Computed values

At the DFT-PBEsol level, a CoCu(100) slab (C2/m, no. 12) (slab thickness = 16.2 Å) shows a density of states within about 0.2 eV of the Fermi energy of 0.963 states/eV per atom, a spin polarisation in the vicinity of the Fermi level of -62.35 % and a largest single-site spin moment (m$_{max}$) of 1.610 μB. According to rSCAN, a 2D slab of MoReS$_{3}$Se (Pm, no. 6) (layer count 1) has a density of states within about 0.2 eV of the Fermi energy of 0.459 states/eV per atom. At the DFT-PBE level, a B2 ScRu(110) slab (slab thickness = 13.6 Å) shows a density of states within about 0.2 eV of the Fermi energy of 0.889 states/eV per atom. At the DFT-r2SCAN level, a W$_{2}$Mo(010) slab (Cmmm, no. 65) (slab thickness = 19.1 Å) shows a density of states within about 0.2 eV of the Fermi energy of 0.795 states/eV per atom. At the DFT (LDA) level, a sheet of NbSeTe (P63mc) (2 layers) shows a density of states within about 0.2 eV of the Fermi energy of 1.040 states/eV per atom. At the r2SCAN+SOC level, a Ti$_{2}$AgCu(110) slab (P4mm, no. 99) (slab thickness = 6.7 Å) shows a density of states within about 0.2 eV of the Fermi energy of 1.021 states/eV per atom. According to DFT-PBE, the (110) surface of Heusler TiFe2Sn (Fm-3m) (8.4 Å film) (remark: doubtful) has a density of states within about 0.2 eV of the Fermi energy of 1.167 states/eV per atom. According to WC, a rock-salt yttrium arsenide(001) slab (Fm$\bar{3}$m, no. 225) (slab thickness = 17.2 Å) has a density of states within about 0.2 eV of the Fermi energy of 0.101 states/eV per atom. At the DFT-r2SCAN level, a TaMoCN(11$\bar{2}$0) slab (P3m1, no. 156) (slab thickness = 5.9 Å) shows a density of states within about 0.2 eV of the Fermi energy of 0.361 states/eV per atom. At the DFT-PBE level, a (10$\bar{1}$1) thin film of zirconium (ca. 10 Å thick) shows a density of states within about 0.2 eV of the Fermi energy of 1.516 states/eV per atom. According to r2SCAN+rVV10, a LiNiOS(11$\bar{2}$0) slab (P3m1, no. 156) (slab thickness = 4.5 Å) has a density of states within about 0.2 eV of the Fermi energy of 0.521 states/eV per atom. Experiment gives Pt3Mn (Pm-3m) an ordered moment of 3.6 μB (Cu3Au type, for Mn, 77 K, atomically ordered). According to DFT-PBE, L12 Pt3Mn (Pm-3m) has a density of states within about 0.2 eV of the Fermi energy of 0.811 states/eV per atom, a spin polarisation in the vicinity of the Fermi level of 21.61 % and a largest single-site spin moment (m$_{max}$) of 3.807 μB. According to r2SCAN+D3(BJ), Ti$_{2}$Te$_{2}$P (R$\bar{3}$m, no. 166) has a density of states within about 0.2 eV of the Fermi energy of 0.408 states/eV per atom. According to DFT (LDA), Hf3S2Se2Te2 (C2/m) (remark: doubtful: the average over energy may be far from the value at the Fermi level itself, and can even change the other way) has a density of states within about 0.2 eV of the Fermi energy of 0.116 states/eV per atom. At the PW91 level, LiSn$_{2}$As$_{2}$ (R$\bar{3}$m, no. 166) shows a density of states within about 0.2 eV of the Fermi energy of 0.306 states/eV per atom. According to DFT-PBEsol, the (010) surface of Pt2Mo-type VNi2 (Immm) (7.0 Å film) has a density of states within about 0.2 eV of the Fermi energy of 1.277 states/eV per atom.